DFT results

r²SCAN run on Cu(111)/bcc Ta(110) CSL heterointerface containing Ca, lowest-energy site, 1 solute per 0.78 nm², 14:10 coincidence of surface cells, 10.2° rotation, Ta strained 3.1% and -2.7% (remark: an idealized interface, with no sites tried inside the Ta) finished: solute-to-nearest-Cu distance for the Ca solute = 2.65 Å, Bader charge of the Ca solute = 1.22 e, Voronoi volume VV of solute Ca = 14.2 Å³